c-boron nitride, Ge substituting for B, growth conditions giving the lowest defect formation energy by r2SCAN with HSE06 band edges (remark: further charges may be stable) → defect formation energy at the valence band maximum (q = +1) 1.71 eV
Ca2Cl8HgPb in P2/m by r2SCAN+rVV10 → electric field gradient (EFG) Vzz at mercury nuclei 5.94 ×10²¹ V/m², (Vxx − Vyy)/Vzz at the Hg site 0.37, Hg quadrupolar coupling magnitude 55.6 MHz, frequency of the uppermost Hg NQR line 28.4 MHz
Zr2Ir2Al in Immm by r2SCAN meta-GGA → Ir quadrupolar coupling magnitude 467 MHz, frequency of the uppermost Ir NQR line 266 MHz
CuMnGeS4 in Imma by r2SCAN + SOC → μ_orb of Mn (spins ∥ c) 0.004 μ_B, orbital magnetic moment of manganese with spins along the a axis 0.003 μ_B
AuBiSr in P63/mmc by r2SCAN+rVV10 → electric field gradient (EFG) Vzz at gold nuclei 29.2 ×10²¹ V/m², (Vxx − Vyy)/Vzz at the Au site 0.00
ordered GaSb0.5P0.5 in I-42d, Sb self-interstitial, growth conditions giving the lowest defect formation energy by r2SCAN with HSE06 band edges (remark: further charges may be stable) → formation energy ΔEf with the Fermi level at the center of the bandgap 3.53 eV
FeO6SbSr2 in Fm-3m by r2SCAN + SOC → MAE/V -0.19 MJ/m³
Cu2P7 in C2/m, holes by r2SCAN + SOC (remark: The undoped crystal's own electrons and holes change the coefficient by 10 μV/K or more up to 10¹⁸ per cm³ at 900 K, and the second set's often at heavier doping and lower temperature too. Those values hang on the gap, and on giving electrons and holes the same relaxation time. r2SCAN usually makes a gap too narrow) → highest power factor normalised by the relaxation time at 600 K 13 ×10¹⁰ W/(m K² s), highest power factor normalised by the relaxation time at 900 K 25 ×10¹⁰ W/(m K² s)